{"compound": "AlFeRuTi", "space_group": "F-43m", "method": "MACE-MPA-0 (machine-learned potential)", "energy of formation [eV per atom]": -0.60}
{"compound": "Sn2SSe3", "space_group": "P3m1", "system": "Al substituting for Sn (site 1 of 4), 1 in 12", "method": "HSE06+D3(BJ)", "calculated widest gap near the Fermi level [eV]": 0.949, "calculated gap between filled and empty levels [eV]": 0.000}